Task: estimate the hybrid DFT (HSE06) result for Bi_Si in MgCa2Li4Si2N6 [C2/m, monoclinic] (1-in-4 replacement) (remark: doubtful).
Answer: calculated largest Eg near the Fermi energy 1.447 eV